Computed values

| compound | expt. | functional | calculated band gap [eV] |
|---|---|---|---|
| gallium phosphide | band gap 2.26 eV (zinc blende, indirect) | GW (G0W0@PBE) | 2.1 |